With DFT (LDA), we obtain for Al3P2As (space group P3m1, #156) a harmonic average of the effective mass of holes over crystal directions of 0.308 m_e.
Experimentally, BeO (P63mc) has a bulk modulus of 210 GPa (bromellite). With DFT (PBEsol), we obtain for wurtzite beryllium oxide (space group P6_3mc, #186) a K_0 of 220 GPa.
Calculations on Hg4TeSe3 (space group P-43m, #215) with Stillinger-Weber (force field) yield a K_0 of 49 GPa.
Calculations on SrGaSiH (space group P3m1) (+3.6% biaxial strain in the (0001) plane, other dimensions held) with PET-OMat-S (machine-learned potential) yield a strain energy E_s of 23.32 meV/atom and a mean in-plane normal stress in the tension-positive convention of 5.030 GPa.